transition-state theory on optB88-vdW//r2SCAN+rVV10 run on amorphous SiO2 with 4.1 OH per nm², isopropoxodimethylaluminium adsorbed on a full inhibitor layer of acetic acid (bound by AcOH + OH* → C2H3O2* + H2O; 3.4 per nm²), 1.45 nm² cell (remark: not checked against measurements; one patch of a glass that a learned potential made; the slab has a lower form; with estimated vibrations) finished: Arrhenius activation energy of molecular desorption at 250 °C = 1.45 eV, log10 of the molecular desorption rate constant in s⁻¹ at 150 °C = 3.3, log10 of the molecular desorption rate constant in s⁻¹ at 250 °C = 6.6, log10 of the molecular desorption rate constant in s⁻¹ at 350 °C = 8.9